First-principles data

rhombohedral Bi2Te3 [R-3m], Re on Bi's site
functional: DD-RSH-CAM
dNN(Re–Te) at q = +1: 2.75 angstrom
displacement of Re from the lattice site in charge state +1: 0.28 angstrom
dNN(Re–Te) at q = 0: 2.73 angstrom
displacement of Re from the lattice site in charge state 0: 0.28 angstrom